{"formula": "LaAlN2 (lanthanum aluminum nitride)", "sg": "I-42d", "case": "(1 1 0)-oriented surface", "xc": "r²SCAN", "surface energy per unit area [J m-2]": 1.1}
{"formula": "Ca4Be3(SeO4)F12", "sg": "P-4m2", "xc": "r2SCAN+rVV10", "heat of formation [eV atom⁻¹]": -3.4}